| Compound | System | Method | Remark | Arrhenius activation energy for reaction from the adsorbed state (250 °C) [eV] | log10(k/s⁻¹) from the adsorbed state at 250 °C | Common logarithm of the rate coefficient for the reverse process (per second) at 250 °C | log10 γ (γ = reaction probability per collision) at 250 °C |
|---|---|---|---|---|---|---|---|
| OH-terminated amorphous SiO2 (4.1 OH nm⁻²) | reaction O-H* + InCp → O-In* + CpH (InCp = (cyclopentadienyl)indium) at a full inhibitor layer of (dimethylamino)trimethylsilane (bound by SiMe3(NMe2) + H* → SiC3H9* + C2H7N; 2.8 per nm²), A = 1.45 nm², P = 10 Pa | transition-state theory on ωB97M-V//r2SCAN+rVV10 | not checked against measurements; one patch of a glass that a learned potential made; the slab has a lower form; with estimated vibrations | 1.51 | -1.5 | -0.1 | -13.6 |